DFT results

[PBEsol] La2AuNi2 (Immm): bulk modulus = 88 GPa
[RPA@r²SCAN] AlSb (P42/mnm): energy relative to the zinc blende structure = 87.18 meV/atom